| compound | space group | system | method | remark | generalized coordinate change ΔQ, charge states +1/0 [amu^½ Å] | largest atomic displacement between the +1 and 0 charge states [Å] |
|---|---|---|---|---|---|---|
| InGaZnO₄ (indium gallium zinc oxide) | P2/m, #10 | oxygen–zinc divacancy (V_O–V_Zn), with its cations ordered, on the O site with 2 Ga + 2 Zn neighbours at a mean 1.99 Å, net spin 1 μB at charge +1 and 0 μB at charge 0 | DD-r2SCAN | one charge is never the lowest (negative U) | 2.76 | 0.12 |